With r2SCAN meta-GGA, we obtain for ordered Mg₀.₂₅Cd₀.₇₅ [I4/mmm] a ρ(300 K) of 6.5 μΩ·cm.
With r2SCAN meta-GGA, we obtain for Sc₂Ru₃Al [Cmmm] a ρ(300 K) of 14.8 μΩ·cm.
With r2SCAN meta-GGA, we obtain for IrCu₃ [P6₃/mmc] a ρ(300 K) of 18.4 μΩ·cm.
Calculations on TaRh₄Al₅ [P4/mmm] with DFT (PBEsol) yield a ρ(300 K) of 13.5 μΩ·cm.